With r2SCAN+rVV10 shifted to the HSE06 gap, we obtain for cesium europium bromide (Cs4EuBr6) (space group R-3c) a refractive index at 589 nm (across c) of 1.66 and a refractive index at 589 nm (along c) of 1.67.

With DFT-r2SCAN, we obtain for strontium magnesium rhenium oxide (Sr2MgReO6) (space group I4/m) a mean Bader charge (Sr) of 1.64 e, a mean Bader charge (Mg) of 1.76 e, a mean Bader charge (Re) of 2.82 e and a mean Bader charge (O) of -1.31 e.

With r2SCAN+U+rVV10, we obtain for thallium vanadium chloride (TlVCl4) (space group I4_1/amd) an electron mass (in the ab plane) of 8.3 m_e and an electron mass (along c) of 8.3 m_e.

With DFT-HSE06, we obtain for lanthanum rhodium chloride (La6RhCl11) (space group C2/m) a calculated least direct gap of 1.41 eV and a calculated band gap with spin-orbit coupling of 1.30 eV.